First-principles data

| Formula | Case | Functional | Remark | Result |
|---|---|---|---|---|
| aqueous Al-N scission with NH3 as the etching species (Al(OH)2(H2O)-NHAl(OH)2(H2O) cluster for AlN) | 3 additional explicit waters, etchant concentration 1 mol/L, via initial coordination of the entering group to the metal | r2SCAN-D4/SMD//B3LYP-D4 | this method missed its lab check; includes the metal's uptake of water; the metal may hold too few waters; forms with a further bridge, which can be much lower, were left out | G(intermediate) − G(separated reactants) at 25 °C (bond intact, new non-aqua ligand on the metal) -19.6 kJ/mol; free energy of the second transition state (Al–N bond breaking) relative to the isolated reactants at 25 °C 31.2 kJ/mol; relative Gibbs energy of the post-reaction complex (25 °C, separated reactants as zero) -64.0 kJ/mol |
| aqueous-phase hydrolysis of the In-As linkage by H3O⁺ in the In(OH)2(H2O)-AsH2 cluster representing InAs | microsolvated by 3 additional H2O, c(etchant) = 1 mol/L, bond hydrolysis | DLPNO-CCSD(T)/CBS//B3LYP-D4 plus ωB97M-V/SMD solvation | this method missed its lab check; includes the metal's uptake of water; the metal may hold too few waters | Gibbs free energy of the intermediate (bond intact, no new ligand other than water on the metal) relative to the separated reactants at 25 °C 8.2 kJ/mol; free energy of the second transition state (In–As bond breaking) relative to the isolated reactants at 25 °C 22.6 kJ/mol; relative Gibbs energy of the post-reaction complex (25 °C, separated reactants as zero) 6.5 kJ/mol |
| aqueous oxidation of the Si-Si bond of SiH2(NH2)-SiH3 (a cluster model of silicon-rich nitride) by peracetic acid | 3 additional explicit water molecules, 1 M etchant, stepwise oxidation | ωB97M-V/C-PCM//B3LYP-D4 | this method missed its lab check | G_rel of the intermediate (adduct, 25 °C, separated reactants as reference) -14.4 kJ/mol; relative Gibbs energy of transition state 2 (separated reactants = 0), formation of 2 Si–O bonds, cleavage of Si–Si and O–O, 25 °C 31.1 kJ/mol; relative Gibbs energy of the post-reaction complex (25 °C, separated reactants as zero) -554.8 kJ/mol |
| the aqueous cleavage of the Si-C bond of SiF3-CH3 (a cluster model of a low-k organosilicate) by H3PO4 | 3 further explicit waters, etchant at 1 mol/L, associative path | LC-ωPBE-D3(BJ)/SMD//B3LYP-D4 | this method missed its lab check | G_rel of the intermediate (adduct, 25 °C, separated reactants as reference) 34.3 kJ/mol |